Computed values

Task: estimate the HSE result for LiMnFeO3 [#20].
Answer: calculated band gap 3.02 eV